r2SCAN+rVV10 gives rubidium tin bromide [No. 62] a mass that the first step gives off as Br of 12.0 %.
r2SCAN+rVV10 gives Ba$_2$BiBr$_5$Sr$_2$ [No. 71] a mass that the first step gives off as Br of 5.0 %.
r2SCAN+rVV10 gives Ba$_4$BiBr$_5$ [No. 10] a mass that the first step gives off as Br of 32.2 %.
r2SCAN+rVV10 gives cesium tetrabromopalladate(II) [No. 123] a mass that the first step gives off as Br of 23.1 %.